Calculated properties

r²SCAN gives a (100) film of Cr5Mn (about 13 Å thick ({100} on the underlying cubic axes)) (remark: doubtful) a density of states within about 0.2 eV of the Fermi level of 0.424 states/eV per atom, a spin polarisation near the Fermi level of 51.94 % and a largest spin moment on one atom of 3.654 μB. optB88-vdW gives Sc5Co4Cu in P4/mmm a density of states within about 0.2 eV of the Fermi level of 0.528 states/eV per atom. LDA predicts that AgInSn3 in C2/m has a density of states within about 0.2 eV of the Fermi level of 0.465 states/eV per atom. vdW-DF-cx predicts that the (100) surface of Nb2W2Mo3 in C2/m (9.9 Å film) has a density of states within about 0.2 eV of the Fermi level of 0.855 states/eV per atom.